When Th4Cr2Ni2Si6CSe2 (No. 139) is calculated with DFT-r2SCAN (remark: the magnetic order is undecided), the largest local moment is 1.50 μ_B, the μ0M is 0.12 T, the absolute spin polarisation at the Fermi level is 26 % and the energy of the lowest non-ferromagnetic order relative to the ferromagnetic state is 1 meV per magnetic atom.
We ran DFT-r2SCAN on HfTaNi2Al2 (No. 36) and found that its largest local moment is 0.46 μ_B, its μ0M is 0.18 T, its absolute spin polarisation at the Fermi level is 21 % and its energy of the lowest non-ferromagnetic order relative to the ferromagnetic state is 4 meV per magnetic atom.
When Hf2FeCoSb2 (P-4m2) is calculated with DFT-r2SCAN, the largest local moment is 1.61 μ_B, the μ0M is 0.00 T, the absolute spin polarisation at the Fermi level is 0.00 % and the energy of the lowest non-ferromagnetic order relative to the ferromagnetic state is -15 meV per magnetic atom.
We ran DFT-r2SCAN on ThCr2Si2-type LaCo2Si2 (I4/mmm) and found that its largest local moment is 0.77 μ_B, its μ0M is 0.00 T, its absolute spin polarisation at the Fermi level is 0.00 % and its energy of the lowest non-ferromagnetic order relative to the ferromagnetic state is -12 meV per magnetic atom.
When Fe2CoB2 (No. 127) is calculated with DFT-r2SCAN, the largest local moment is 2.36 μ_B, the μ0M is 1.68 T, the absolute spin polarisation at the Fermi level is 45 % and the energy of the lowest non-ferromagnetic order relative to the ferromagnetic state is 116.4 meV per magnetic atom.
We ran DFT-r2SCAN on MnTi3N4 (No. 221) and found that its largest local moment is 3.35 μ_B, its μ0M is 0.55 T, its absolute spin polarisation at the Fermi level is 7 % and its energy of the lowest non-ferromagnetic order relative to the ferromagnetic state is 55 meV per magnetic atom.
When W2Mn3Ge (P63/mmc) is calculated with DFT-r2SCAN, the largest local moment is 2.49 μ_B, the μ0M is 0.00 T, the absolute spin polarisation at the Fermi level is 0.00 % and the energy of the lowest non-ferromagnetic order relative to the ferromagnetic state is -24.9 meV per magnetic atom.
We ran DFT-r2SCAN on Fe6Si2H (No. 225) and found that its largest local moment is 2.41 μ_B, its μ0M is 1.85 T, its absolute spin polarisation at the Fermi level is 27 % and its energy of the lowest non-ferromagnetic order relative to the ferromagnetic state is 102 meV per magnetic atom.
We ran DFT-r2SCAN on Mn2Fe3Si (No. 99) (remark: the magnetic order is undecided) and found that its largest local moment is 3.33 μ_B, its μ0M is 1.10 T and its absolute spin polarisation at the Fermi level is 10 %.
We ran DFT-r2SCAN on Zr2Co (No. 140) and found that its largest local moment is 0.87 μ_B, its μ0M is 0.00 T, its absolute spin polarisation at the Fermi level is 0.00 % and its energy of the lowest non-ferromagnetic order relative to the ferromagnetic state is -19.7 meV per magnetic atom.
We ran DFT-r2SCAN on Fe2Co6H (No. 225) and found that its largest local moment is 3.01 μ_B, its μ0M is 2.06 T, its absolute spin polarisation at the Fermi level is 62 % and its energy of the lowest non-ferromagnetic order relative to the ferromagnetic state is 169 meV per magnetic atom.
We ran DFT-r2SCAN on Ti2Ta5V2Ge3C6 (P-6m2) (remark: the magnetic order is undecided) and found that its largest local moment is 0.40 μ_B, its μ0M is 0.05 T, its absolute spin polarisation at the Fermi level is 10 % and its energy of the lowest non-ferromagnetic order relative to the ferromagnetic state is 0.0 meV per magnetic atom.
When NiTi2Te4 (C2/m) is calculated with DFT-r2SCAN, the largest local moment is 0.69 μ_B, the μ0M is 0.00 T and the absolute spin polarisation at the Fermi level is 57 %.
When CoNi3 (No. 51) is calculated with DFT-r2SCAN, the largest local moment is 2.05 μ_B, the μ0M is 1.13 T, the absolute spin polarisation at the Fermi level is 75 % and the energy of the lowest non-ferromagnetic order relative to the ferromagnetic state is 78 meV per magnetic atom. In experiments on Co0.25Ni0.75 (alloy, fcc, Fm-3m), the saturation moment per atom is 0.876 μB (298 K). In experiments on CoNi3 (Fm-3m), the ordered moment is 1.9 μB (for Co, neutron diffraction).
We ran DFT-r2SCAN on WC-type hafnium nitride and found that its largest local moment is 0.09 μ_B, its μ0M is 0.00 T, its absolute spin polarisation at the Fermi level is 0.00 % and its energy of the lowest non-ferromagnetic order relative to the ferromagnetic state is -17 meV per magnetic atom.
We ran DFT-r2SCAN on Fe5Co4Al (No. 99) (remark: the magnetic order is undecided) and found that its largest local moment is 3.06 μ_B, its μ0M is 0.00 T, its absolute spin polarisation at the Fermi level is 0.00 % and its energy of the lowest non-ferromagnetic order relative to the ferromagnetic state is -3.4 meV per magnetic atom.